r2SCAN meta-GGA predicts that CuRh(SO4)2 (#12) has a magnetic moment at the Cu site of 0.30 μB and a magnetic moment at the Rh site of -0.27 μB.
r2SCAN meta-GGA predicts that W2Co3Rh3 (#6) has a V/N of 13.0 Å3/atom.
r2SCAN meta-GGA gives CaCrGe3 (#194) a compression modulus of 71 GPa.
r2SCAN meta-GGA predicts that LaIr2GeP (#129) has a ρ × λ (worst axis) of 33.3 ×10⁻¹⁶ Ω m².